DFT results

Within HSE06, Ge1 Os1 (P213) is found to have a calculated Eg (direct) of 0.99 eV.